Calculated properties

- amorphous InGaZnO4 (a-InGaZnO4), O atom (bonded to 1 Ga and 3 Zn; 2.88 Å from the defect) at an O vacancy holding one H (charge +1; as H on metal; the missing O was bonded to 1 In, 1 Ga and 2 Zn; nearest metals Ga at 2.0 Å, Zn at 2.2 Å, Zn at 2.4 Å, In at 3.0 Å and Ga at 3.1 Å): DFT (r2SCAN) (remark: not checked against measurements; a learned potential made the glass; without the cell's charged background, about 0.2 eV higher per unit of positive charge; with the core hole its sign may differ) initial-state O 1s core-level shift (CLS) from the mean O binding energy in the defect-free film 0.98 eV, change in the atom's initial-state O 1s binding energy on introducing the defect 0.21 eV